Simulation summary

| crystal | symmetry | system | method | result |
|---|---|---|---|---|
| Ga4NP2Sb | P3m1 | +2% uniaxial strain along [1-100], other dimensions held | r2SCAN | lowest optical phonon frequency at Γ (imaginary shown as negative) 47.71 1/cm |
| hexagonal calcium monotelluride | P6_3/mmc, #194 | +1% uniaxial strain parallel to [1-100] | r2SCAN | lowest optical phonon frequency at Γ (imaginary shown as negative) 84.09 1/cm; κl,avg (300 K) 4.755 W/m·K; 300 K lattice thermal conductivity (LTC) transverse to the c axis 4.459 W/m·K; c-axis κ_lat at 300 K 5.347 W/m·K; direction-averaged lattice contribution to the thermal conductivity at 300 K with every element isotopically pure 4.898 W/m·K |
| RuGa2 | Fddd | - | PET-OMat-S (machine-learned potential) | lowest optical phonon frequency at Γ (imaginary shown as negative) 70.41 1/cm |
| tetragonal AgLiHgSiS4 | I-4, #82 | - | r2SCAN | lowest optical phonon frequency at Γ (imaginary shown as negative) 34.40 1/cm |